First-principles data

crystal	space group	case	theory	result
rhombohedral Hf2Zr2CN3	No. 160	Se at the N position (next to 3 Hf and 3 Zr), substituted fraction x = 1/12	GGA-PBE	ΔE_sub 4.3 eV
tetragonal NaLi2TlTe3	No. 123	-	GGA-PBE	calculated density 4.509 g/cm^3; average nearest-neighbor distance 2.989 angstrom; lattice constant a 6.221 angstrom; c lattice constant 5.938 angstrom; average nearest-neighbor distance around Li (CN = 4) 3.040 angstrom; average nearest-neighbor distance around Na (CN = 4) 3.110 angstrom
tetragonal BaSrTa2O6	No. 123	-	r²SCAN	lattice constant a 4.062 angstrom; c lattice constant 8.120 angstrom
Hf5CN4	I4/m	neutral N vacancy, 30-atom cell	DFT-LDA	DOS near E_F (about ±0.4 eV) 0.284 states/eV per atom
OsSbS	P21/c	(001) surface, 8.7 Å film	HSE	work function 4.8 eV
Ga2PAs	Pmn21	(100) surface, 4.0 Å film	revPBE+D3(BJ)	electron affinity 3.6 eV
monoclinic InGaAlP3	No. 8	(010) surface plane, 4.0 Å thick film	HSE06@PBE	ionisation energy 6.2 eV
trigonal WMoN2	No. 156	O at the N position (site 2 of 4), substituted fraction x = 1/16	GGA-PBE	lattice constant a 2.859 angstrom; c lattice constant 11.58 angstrom; average bond length at the dopant site (6 nearest neighbors) 2.263 angstrom; per-atom volume change ΔV/V_0 0.599 %